First-principles data

Calculations on NiTi martensite with rMS-RPBEl yield a density of states within about 0.2 eV of the Fermi level of 0.563 states/eV per atom and a mean Fermi velocity of 2.526 10⁵ m/s.

Calculations on AlAs2In3Sb2 [Amm2] with DFT (PBEsol) yield a highest zone-centre vibration of the computed cell of 308.3 cm⁻¹ and an energy of mixing from In3AlSb4 and In3AlAs4 in the Amm2 structure of 23.96 meV/atom.

With r²SCAN0, we obtain for LiAlS2 [R3m] a volume of 17.0 Å³ per atom.

Calculations on As2BaCaZn [Cmc21] with PET-MAD-S 1.6 (machine-learned potential) yield a formation energy of -1.21 eV per atom.